DFT results

DFT-PBEsol gives perovskite potassium nickel trifluoride (remark: doubtful) a directional harmonic mean hole mass ⟨1/mh*⟩⁻¹ of 7.734 m_e.
DFT-r2SCAN predicts that rhombohedral Mg2LaSbO6 (R3, rhombohedral) has a directional harmonic mean hole mass ⟨1/mh*⟩⁻¹ of 2.417 m_e, a shear modulus (VRH average) of 66.74 GPa, an isotropic Young's modulus in the Voigt–Reuss–Hill (VRH) scheme of 170.8 GPa, a C11 of 248.6 GPa and a C12 of 103.4 GPa.
DFT-PBEsol predicts that monoclinic In4AlP2Sb3 (C2, monoclinic) (+3.6% [001]/[010] shear strain) (remark: doubtful: the gap is so narrow that the bands may be inverted) has a directional harmonic mean hole mass ⟨1/mh*⟩⁻¹ of 0.069 m_e.
HSE12s gives tetragonal Cu2ZnTiS4 (I-4, tetragonal) (remark: doubtful) a directional harmonic mean hole mass ⟨1/mh*⟩⁻¹ of 1.191 m_e.
DFT-r2SCAN gives palmierite-type Ba3Nb2O8 (R-3m, rhombohedral) ((0001) plane strained biaxially by +0.5%) a directional harmonic mean hole mass ⟨1/mh*⟩⁻¹ of 1.782 m_e, an energy relative to the unstrained structure of 0.129 meV/atom and a mean in-plane stress σ∥ (positive = tensile) of 0.490 GPa.
r²SCAN+D3(BJ) predicts that rhombohedral Sr3Bi2Se6 (R-3m, rhombohedral) (+2.4% [1-100] uniaxial strain) has a directional harmonic mean hole mass ⟨1/mh*⟩⁻¹ of 0.640 m_e, an energy relative to the unstrained structure of 3.223 meV/atom and a σ_uniaxial (tensile > 0) of 1.498 GPa.
rVV10+SOC predicts that triclinic C32H22CuN8O4S4 (P1, triclinic) (remark: doubtful) has a directional harmonic mean hole mass ⟨1/mh*⟩⁻¹ of 3.146 m_e.
WC predicts that trigonal PbNi2F6 (P-31m, trigonal) has a directional harmonic mean hole mass ⟨1/mh*⟩⁻¹ of 2.486 m_e and a largest on-site spin moment of 1.671 Bohr magnetons.
MS-B86bl predicts that pentaerythritol (C5H12O4) (at 8 GPa) has a directional harmonic mean hole mass ⟨1/mh*⟩⁻¹ of 2.002 m_e.
DFT-r2SCAN predicts that trigonal La3Y2ScO9 (P3m1, trigonal) (remark: doubtful) has a directional harmonic mean hole mass ⟨1/mh*⟩⁻¹ of 6.190 m_e.
r²SCAN+D3(BJ) predicts that trigonal mercury(II) oxide (HgO) (P3221, trigonal) ((10-10) plane strained biaxially by -0.75%) (remark: doubtful) has a directional harmonic mean hole mass ⟨1/mh*⟩⁻¹ of 1.497 m_e.
EV93 predicts that monoclinic RbNaZn3O4 (Cm, monoclinic) (remark: doubtful) has a directional harmonic mean hole mass ⟨1/mh*⟩⁻¹ of 1.410 m_e.
rMS-RPBEl predicts that MgCdS2 (P3m1) (on the lattice of MgZnS2) has a directional harmonic mean hole mass ⟨1/mh*⟩⁻¹ of 0.581 m_e.
r²SCAN-L predicts that monoclinic Cs2PbZn2S4 (C2/m, monoclinic) ((001) plane strained biaxially by +0.8%) has a directional harmonic mean hole mass ⟨1/mh*⟩⁻¹ of 1.294 m_e, an energy relative to the unstrained structure of 0.176 meV/atom and a mean in-plane stress σ∥ (positive = tensile) of 0.552 GPa.
SCAN predicts that PbTiAs2O8 (C2/m) (remark: doubtful) has a directional harmonic mean hole mass ⟨1/mh*⟩⁻¹ of 1.210 m_e.
DFT-r2SCAN predicts that rhombohedral LiYTi2O6 (R3, rhombohedral) (remark: doubtful) has a directional harmonic mean hole mass ⟨1/mh*⟩⁻¹ of 6.263 m_e.